Simulation summary

r2SCAN+rVV10 shifted to the HSE06 gap gives In(SeO3)Cl (Pbca) a direct absorption edge (α = 1 μm⁻¹) of 5.24 eV, a computed E$_{onset}$ − E$_g$ of 0.23 eV, a direct absorption edge (α = 10 μm⁻¹) of 5.52 eV, a 589 nm absorption coefficient due to k-conserving transitions of 0.00 per μm and an ideal solar cell efficiency for a 0.5 μm thick absorber with direct absorption only of 0.0 %.

r2SCAN+rVV10 shifted to the HSE06 gap predicts that Cs2LiScI6 (P-3m1) has a direct absorption edge (α = 1 μm⁻¹) of 3.54 eV, a computed E$_{onset}$ − E$_g$ of 0.27 eV, a direct absorption edge (α = 10 μm⁻¹) of 3.65 eV, a 589 nm absorption coefficient due to k-conserving transitions of 0.00 per μm and an ideal solar cell efficiency for a 0.5 μm thick absorber with direct absorption only of 1.1 %.

r2SCAN shifted to the HSE06 gap predicts that matlockite-type strontium bromide fluoride has a direct absorption edge (α = 1 μm⁻¹) of 6.65 eV, a computed E$_{onset}$ − E$_g$ of 0.18 eV, a direct absorption edge (α = 10 μm⁻¹) of 7.20 eV, a 589 nm absorption coefficient due to k-conserving transitions of 0.00 per μm and an ideal solar cell efficiency for a 0.5 μm thick absorber with direct absorption only of 0.0 %.

r2SCAN shifted to the HSE06 gap gives monoclinic titanium diphosphate (TiP$_2$O$_7$) (P2$_1$/c) a direct absorption edge (α = 1 μm⁻¹) of 4.72 eV, a computed E$_{onset}$ − E$_g$ of 0.10 eV, a direct absorption edge (α = 10 μm⁻¹) of 4.89 eV, a 589 nm absorption coefficient due to k-conserving transitions of 0.00 per μm and an ideal solar cell efficiency for a 0.5 μm thick absorber with direct absorption only of 0.0 %.

r2SCAN+U shifted to the HSE06 gap predicts that tetragonal MnHfSnO$_6$ (P4$_2$nm) has a direct absorption edge (α = 1 μm⁻¹) of 3.44 eV, a computed E$_{onset}$ − E$_g$ of 0.68 eV, a direct absorption edge (α = 10 μm⁻¹) of 3.83 eV, a 589 nm absorption coefficient due to k-conserving transitions of 0.00 per μm and an ideal solar cell efficiency for a 0.5 μm thick absorber with direct absorption only of 1.5 %.

r2SCAN+U+rVV10 shifted to the HSE06 gap gives Cs3Na3MnCl8 (R-3m) a direct absorption edge (α = 1 μm⁻¹) of 5.87 eV, a computed E$_{onset}$ − E$_g$ of 0.96 eV, a direct absorption edge (α = 10 μm⁻¹) of 6.66 eV, a 589 nm absorption coefficient due to k-conserving transitions of 0.00 per μm and an ideal solar cell efficiency for a 0.5 μm thick absorber with direct absorption only of 0.0 %.

r2SCAN+U shifted to the HSE06 gap gives triclinic CaLa$_2$FeO$_6$ (P$\bar{1}$) a direct absorption edge (α = 1 μm⁻¹) of 3.40 eV, a computed E$_{onset}$ − E$_g$ of 0.15 eV, a direct absorption edge (α = 10 μm⁻¹) of 4.06 eV, a 589 nm absorption coefficient due to k-conserving transitions of 0.00 per μm and an ideal solar cell efficiency for a 0.5 μm thick absorber with direct absorption only of 1.6 %.

r2SCAN+U+rVV10 shifted to the HSE06 gap predicts that monoclinic GdCrCl$_6$ (C2) has a direct absorption edge (α = 1 μm⁻¹) of 4.28 eV, a computed E$_{onset}$ − E$_g$ of 0.26 eV, a direct absorption edge (α = 10 μm⁻¹) of 4.72 eV, a 589 nm absorption coefficient due to k-conserving transitions of 0.00 per μm and an ideal solar cell efficiency for a 0.5 μm thick absorber with direct absorption only of 0.0 %.

r2SCAN+rVV10 shifted to the HSE06 gap gives monoclinic C$_{16}$H$_{16}$Au$_2$Cl$_4$CuN$_{10}$ (C2/m) a direct absorption edge (α = 1 μm⁻¹) of 4.02 eV, a computed E$_{onset}$ − E$_g$ of 0.02 eV, a direct absorption edge (α = 10 μm⁻¹) of 5.66 eV, a 589 nm absorption coefficient due to k-conserving transitions of 0.00 per μm and an ideal solar cell efficiency for a 0.5 μm thick absorber with direct absorption only of 0.0 %.

r2SCAN+rVV10 shifted to the HSE06 gap gives triclinic C$_7$H$_4$Ag$_2$O$_6$S (P$\bar{1}$) a direct absorption edge (α = 1 μm⁻¹) of 4.24 eV, a computed E$_{onset}$ − E$_g$ of 0.13 eV, a direct absorption edge (α = 10 μm⁻¹) of 4.56 eV, a 589 nm absorption coefficient due to k-conserving transitions of 0.00 per μm and an ideal solar cell efficiency for a 0.5 μm thick absorber with direct absorption only of 0.0 %.

r2SCAN shifted to the HSE06 gap predicts that trigonal IrTlPbH$_6$ (P3m1) has a direct absorption edge (α = 1 μm⁻¹) of 2.88 eV, a computed E$_{onset}$ − E$_g$ of 0.04 eV, a direct absorption edge (α = 10 μm⁻¹) of 2.98 eV, a 589 nm absorption coefficient due to k-conserving transitions of 0.00 per μm and an ideal solar cell efficiency for a 0.5 μm thick absorber with direct absorption only of 5.9 %.

r2SCAN shifted to the HSE06 gap predicts that triclinic Ti$_3$O$_5$(SeO$_3$) (P1) has a direct absorption edge (α = 1 μm⁻¹) of 4.21 eV, a computed E$_{onset}$ − E$_g$ of 0.27 eV, a direct absorption edge (α = 10 μm⁻¹) of 4.44 eV, a 589 nm absorption coefficient due to k-conserving transitions of 0.00 per μm and an ideal solar cell efficiency for a 0.5 μm thick absorber with direct absorption only of 0.0 %.

r2SCAN shifted to the HSE06 gap predicts that orthorhombic barium monouranate (BaUO$_4$) (Pbcm) has a direct absorption edge (α = 1 μm⁻¹) of 4.42 eV, a computed E$_{onset}$ − E$_g$ of 0.38 eV, a direct absorption edge (α = 10 μm⁻¹) of 4.71 eV, a 589 nm absorption coefficient due to k-conserving transitions of 0.00 per μm and an ideal solar cell efficiency for a 0.5 μm thick absorber with direct absorption only of 0.0 %.

r2SCAN shifted to the HSE06 gap predicts that TcRbCsF6 (P-31c) has a direct absorption edge (α = 1 μm⁻¹) of 6.01 eV, a computed E$_{onset}$ − E$_g$ of 1.50 eV, a direct absorption edge (α = 10 μm⁻¹) of 7.69 eV, a 589 nm absorption coefficient due to k-conserving transitions of 0.00 per μm and an ideal solar cell efficiency for a 0.5 μm thick absorber with direct absorption only of 0.0 %.

r2SCAN shifted to the HSE06 gap predicts that trigonal KAg$_3$Cd(CN)$_6$ (P312) has a direct absorption edge (α = 1 μm⁻¹) of 3.56 eV, a computed E$_{onset}$ − E$_g$ of 0.00 eV, a direct absorption edge (α = 10 μm⁻¹) of 3.77 eV, a 589 nm absorption coefficient due to k-conserving transitions of 0.00 per μm and an ideal solar cell efficiency for a 0.5 μm thick absorber with direct absorption only of 1.0 %.

r2SCAN+rVV10 shifted to the HSE06 gap predicts that tetragonal Rb$_2$IF (P4/nmm) has a direct absorption edge (α = 1 μm⁻¹) of 5.25 eV, a computed E$_{onset}$ − E$_g$ of 0.02 eV, a direct absorption edge (α = 10 μm⁻¹) of 5.87 eV, a 589 nm absorption coefficient due to k-conserving transitions of 0.00 per μm and an ideal solar cell efficiency for a 0.5 μm thick absorber with direct absorption only of 0.0 %.

r2SCAN shifted to the HSE06 gap gives tetragonal CaTi$_4$O$_9$ (P4/n) a direct absorption edge (α = 1 μm⁻¹) of 4.37 eV, a computed E$_{onset}$ − E$_g$ of 0.01 eV, a direct absorption edge (α = 10 μm⁻¹) of 5.64 eV, a 589 nm absorption coefficient due to k-conserving transitions of 0.00 per μm and an ideal solar cell efficiency for a 0.5 μm thick absorber with direct absorption only of 0.0 %.

r2SCAN shifted to the HSE06 gap gives monoclinic ordered Mg$_{0.5}$Cd$_{0.5}$GeO$_3$ (C2/c) a direct absorption edge (α = 1 μm⁻¹) of 4.05 eV, a computed E$_{onset}$ − E$_g$ of 0.31 eV, a direct absorption edge (α = 10 μm⁻¹) of 5.33 eV, a 589 nm absorption coefficient due to k-conserving transitions of 0.00 per μm and an ideal solar cell efficiency for a 0.5 μm thick absorber with direct absorption only of 0.0 %.

r2SCAN shifted to the HSE06 gap predicts that trigonal CsRbGeF$_6$ (P312) has a direct absorption edge (α = 1 μm⁻¹) of 8.64 eV, a computed E$_{onset}$ − E$_g$ of 0.60 eV, a direct absorption edge (α = 10 μm⁻¹) of 9.22 eV, a 589 nm absorption coefficient due to k-conserving transitions of 0.00 per μm and an ideal solar cell efficiency for a 0.5 μm thick absorber with direct absorption only of 0.0 %.

r2SCAN shifted to the HSE06 gap predicts that triclinic CuMgP$_2$O$_7$ (P$\bar{1}$) has a direct absorption edge (α = 1 μm⁻¹) of 4.41 eV, a computed E$_{onset}$ − E$_g$ of 0.04 eV, a direct absorption edge (α = 10 μm⁻¹) of 4.53 eV, a 589 nm absorption coefficient due to k-conserving transitions of 0.00 per μm and an ideal solar cell efficiency for a 0.5 μm thick absorber with direct absorption only of 0.0 %.

r2SCAN shifted to the HSE06 gap gives rhombohedral Ca$_4$N$_2$ClF (R$\bar{3}$m) a direct absorption edge (α = 1 μm⁻¹) of 3.34 eV, a computed E$_{onset}$ − E$_g$ of 0.02 eV, a direct absorption edge (α = 10 μm⁻¹) of 3.60 eV, a 589 nm absorption coefficient due to k-conserving transitions of 0.00 per μm and an ideal solar cell efficiency for a 0.5 μm thick absorber with direct absorption only of 2.1 %.

r2SCAN+rVV10 shifted to the HSE06 gap predicts that monoclinic BaIn$_2$ZrCl$_8$ (P2/m) has a direct absorption edge (α = 1 μm⁻¹) of 2.94 eV, a computed E$_{onset}$ − E$_g$ of 0.29 eV, a direct absorption edge (α = 10 μm⁻¹) of 3.02 eV, a 589 nm absorption coefficient due to k-conserving transitions of 0.00 per μm and an ideal solar cell efficiency for a 0.5 μm thick absorber with direct absorption only of 5.1 %.

r2SCAN shifted to the HSE06 gap gives orthorhombic Mg$_2$(OH)$_3$Cl (Pnma) a direct absorption edge (α = 1 μm⁻¹) of 6.94 eV, a computed E$_{onset}$ − E$_g$ of 0.09 eV, a direct absorption edge (α = 10 μm⁻¹) of 7.57 eV, a 589 nm absorption coefficient due to k-conserving transitions of 0.00 per μm and an ideal solar cell efficiency for a 0.5 μm thick absorber with direct absorption only of 0.0 %.

r2SCAN+rVV10 shifted to the HSE06 gap predicts that orthorhombic Cs$_2$Au$_2$SnS$_4$ (Fddd) has a direct absorption edge (α = 1 μm⁻¹) of 3.29 eV, a computed E$_{onset}$ − E$_g$ of 0.29 eV, a direct absorption edge (α = 10 μm⁻¹) of 3.52 eV, a 589 nm absorption coefficient due to k-conserving transitions of 0.00 per μm and an ideal solar cell efficiency for a 0.5 μm thick absorber with direct absorption only of 2.2 %.